Computed values

HBiSe$_{2}$O$_{6}$, 2D sheet | r2SCAN+D3(BJ) (remark: doubtful) | IP: 6.3 eV
SiSb$_{2}$Te$_{4}$ [R$\bar{3}$m], 2D sheet, 1 layer thick | optPBE-vdW | IP: 5.0 eV
GaSF [R3m], 2D sheet, 1 layer thick | HISS (remark: doubtful) | IP: 8.2 eV
Sr4Sb2O [I4mm], (100) surface, 4.9 Å film | HSE | IP: 2.8 eV
rhombohedral RbLi2InCl6 [No. 148], (11-20)-oriented surface, 9.6 Å thick | vdW-DF-C09 | IP: 7.2 eV
Cd3Zn2S3Te2 [I-4m2], (100) surface, 4.2 Å film | HSE | IP: 5.6 eV
In2Ga2N3As [R3m], (11-20) surface, 8.9 Å film | mBEEF | IP: 5.0 eV
InGaPSb [Pmm2], (100) surface, 14.7 Å film | GGA-PBEsol | IP: 4.5 eV
LaSO [Cmce], (110) surface, 10.7 Å film | r2SCAN+D4 | IP: 3.8 eV
gamma-InSe [R3m], sheet, 1 layer | HSE06+D3 | IP: 6.5 eV
Li4SeO5 [C2/c], (001) surface, 3.9 Å film | HSE | IP: 6.5 eV
MoO$_{2}$ [Fm$\bar{3}$m], (111) facet, 8.5 Å thick | GGA-PBEsol | IP: 4.7 eV
YNbO$_{4}$ [P2/c], (010) facet, 10.8 Å thick | r2SCAN+D3(BJ) | IP: 7.3 eV
VSnPt$_{2}$Se$_{8}$ [C2/m], 2D sheet, 2-layer-thick film | HSE | IP: 5.7 eV
Ca$_{4}$PbTe$_{5}$ [I4/mmm], (110) facet, 9.5 Å thick | r²SCAN | IP: 4.6 eV
Sb4S2SeTe3 [Cm], sheet, 2 layers | mTASK (remark: doubtful) | IP: 6.0 eV